According to r2SCAN+D3(BJ), trigonal MoNbS8W2 (space group P3m1) (under biaxial strain of -1.5% in the (0001) plane) has an out-of-plane strain normal to (0001) of 0.493 %.